Task: estimate the PBEsol result for YScSb (space group P4/nmm).
Answer: minimum optical phonon frequency ω$_{min}$ at the Γ point (imaginary modes negative) 83.91 cm-1, phonon resistivity ρ$_{ph}$ perpendicular to c at T = 300 K 31.80 micro-ohm cm, phonon resistivity ρ$_{ph}$ parallel to c at T = 300 K 158.6 micro-ohm cm, λ$_{ep}$ 0.259 and electron mean free path at 300 K 4.693 nm

Q: What does r2SCAN give for AgCuCdSiTe$_4$ (space group I$\bar{4}$) (-1% biaxial strain in the (110) plane)?
A: The minimum optical phonon frequency ω$_{min}$ at the Γ point (imaginary modes negative) is 32.79 cm-1.

Q: What does r2SCAN+D3(BJ) give for NiSe$_2$ (space group P$\bar{3}$m1)?
A: The minimum optical phonon frequency ω$_{min}$ at the Γ point (imaginary modes negative) is 134.8 cm-1.

Q: What does r2SCAN+D3(BJ) give for BiSbSeTe$_2$ (space group P2/m)?
A: The minimum optical phonon frequency ω$_{min}$ at the Γ point (imaginary modes negative) is 40.21 cm-1.

Task: estimate the PBEsol result for YCuMo$_2$O$_8$ (space group P$\bar{1}$).
Answer: minimum optical phonon frequency ω$_{min}$ at the Γ point (imaginary modes negative) -43.05 cm-1

Task: estimate the PET-MAD-S 1.6 (machine-learned potential) result for In4NP2As (space group Pm).
Answer: minimum optical phonon frequency ω$_{min}$ at the Γ point (imaginary modes negative) 52.35 cm-1

Q: What does PET-MAD-S 1.6+D3(BJ) (machine-learned potential) give for Y$_2$CBr$_2$ (space group R$\bar{3}$m) (+2.4% shear strain between [11-20] and [0001])?
A: The minimum optical phonon frequency ω$_{min}$ at the Γ point (imaginary modes negative) is 79.69 cm-1.

Task: estimate the rVV10 result for ordered LaInSe$_{2.5}$S$_{0.5}$ (space group Cm).
Answer: minimum optical phonon frequency ω$_{min}$ at the Γ point (imaginary modes negative) 31.84 cm-1

Task: estimate the HISS result for Ge$_2$Sn$_4$SiC (space group Amm2) (+1.6% uniaxial strain along [100]).
Answer: minimum optical phonon frequency ω$_{min}$ at the Γ point (imaginary modes negative) 52.14 cm-1

Task: estimate the MACE-MPA-0 (machine-learned potential) result for CaTaNbO$_6$ (space group Cm).
Answer: minimum optical phonon frequency ω$_{min}$ at the Γ point (imaginary modes negative) 111.8 cm-1

Task: estimate the PBEsol result for RhAl$_3$S$_6$ (space group R$\bar{3}$) (+1.6% uniaxial strain along [0001]).
Answer: minimum optical phonon frequency ω$_{min}$ at the Γ point (imaginary modes negative) 143.6 cm-1

Task: estimate the PET-OMat-S (machine-learned potential) result for V$_5$Mo$_3$ (space group Pmm2).
Answer: minimum optical phonon frequency ω$_{min}$ at the Γ point (imaginary modes negative) 129.4 cm-1

Task: estimate the PBEsol result for CsCuCl$_2$ (space group R$\bar{3}$m).
Answer: minimum optical phonon frequency ω$_{min}$ at the Γ point (imaginary modes negative) 58.85 cm-1

Task: estimate the PET-OMAD-S (machine-learned potential) result for RbBe3ZnPAs2 (space group Pmm2).
Answer: minimum optical phonon frequency ω$_{min}$ at the Γ point (imaginary modes negative) -56.94 cm-1

Q: What does HISS give for L12 Ni$_3$Co?
A: The minimum optical phonon frequency ω$_{min}$ at the Γ point (imaginary modes negative) is 219.4 cm-1.

Q: What does r2SCAN give for Cd3Pt4Zn (space group I4/mmm)?
A: The minimum optical phonon frequency ω$_{min}$ at the Γ point (imaginary modes negative) is 66.83 cm-1.